Computed values

With DFT (LDA), we obtain for Cu2Ca3SrSb2 (space group P-4m2) an energy relative to the composition-weighted average of Sr2CuSb and Ca2CuSb in their Fm-3m forms of 8.599 meV/atom.